Calculated properties

Compound & Symmetry & System & Method & Remark & E_surf [J m-2] \\
\hline
(010) Y6In5Ga surface & Cmmm & 15.6 Å film & r²SCAN & - & 0.93 \\
(110) V5Cr4 surface & I4/mmm & 6.1 Å film & HSEsol & doubtful: it includes the strain energy of another functional's geometry & 3.43 \\
(100) TiWCu surface & P4/nmm & 6.3 Å film & HSE06 & doubtful: it includes the strain energy of another functional's geometry & 2.98 \\
(100) Ta2PtPd4 surface & C2/m & 13.3 Å film & r²SCAN & - & 2.23 \\
(010) Ga2AlAsSe3 surface & Cm & 9.7 Å film & PET-OMAD-S (machine-learned potential) & doubtful: the cell's symmetry or starting geometry may have kept it from a lower structure & 0.48 \\
(11-20) KRhSe2 surface & R3m & 5.7 Å film & r²SCAN+D3(BJ) & - & 0.88 \\
Ag2PbMnCl6 & R-3 & (11-20) surface, 13.3 Å film & HSE06 & - & 0.14 \\
Ti3VC3 & Cmcm & (001) surface, 8.6 Å film & r²SCAN & - & 1.79 \\
(10-10) Sc2Zn2O5 surface & P-3m1 & 8.3 Å film & rigid-ion Morse (force field) & - & 1.07 \\
(110) Mg3IrAu2 surface & P4/mmm & 8.8 Å film & MS0 & doubtful: it includes the strain energy of another functional's geometry & 1.36 \\
(100) WFe2Ni surface & I-4m2 & 7.2 Å film & optB86b-vdW & doubtful: it includes the strain energy of another functional's geometry & 3.38 \\
(11-20) Cs2Y2S3Te surface & P3m1 & 8.3 Å film & GGA-PBEsol & - & 0.47 \\
(001) LiUN2 surface & I4_1/amd & 8.3 Å film & PBEsol+SOC & doubtful & 0.97 \\
Ir2Co & I4/mmm & (101) surface, 10.3 Å film & SevenNet-l3i5 (machine-learned potential) & - & 3.14 \\
HfNbCN & P3m1 & (11-20) surface, 4.7 Å film & LDA & doubtful: it includes the strain energy of another functional's geometry & 3.47 \\
(010) Hg3SSe2 surface & Cc & 19.3 Å film & Stillinger-Weber (force field) & - & 0.59 \\